Simulation summary

ordered CsGeI₀.₅ClBr₁.₅ (#1) / revTPSS (remark: doubtful: it includes the strain energy of another functional's geometry) / energy relative to the composition-weighted average of Cs₂Ge₂Cl₃Br₃ and Cs₂Ge₂I₃Br₃ in their Cm forms: 7.126 meV atom⁻¹
ordered CsGeICl₀.₅Br₁.₅ (#1) / LDA / energy relative to the composition-weighted average of Cs₂Ge₂Cl₃Br₃ and Cs₂Ge₂I₃Br₃ in their Cm forms: 3.575 meV atom⁻¹